DFT results

Task: estimate the MACE-MPA-0+D3(BJ) (machine-learned potential) result for WMoSSe3 (Pm) (-0.8% uniaxial strain along [010]).
Answer: energy relative to the unstrained cell 0.799 meV/atom and uniaxial stress, positive in tension -1.606 GPa

Task: estimate the PET-OMAD-S (machine-learned potential) result for intermetallic MgScPt4Ga2 (Amm2).
Answer: bulk modulus 135 GPa

Q: What does GGA-PBEsol give for Sc4CPb2 (I4/mmm)?
A: The formation energy is -0.7 eV/atom.

Q: What does r2SCAN meta-GGA give for TaVB4 (tantalum vanadium boride) (Pmma)?
A: The density of states within about 0.4 eV of the Fermi level is 0.384 states/eV per atom, the shear modulus (Hill average) is 227.9 GPa, the Young's modulus (Hill average) is 546.5 GPa, the Poisson's ratio (Hill average) is 0.199, the longitudinal speed of sound in a polycrystal is 8.233 km/s and the transverse speed of sound in a polycrystal is 5.046 km/s.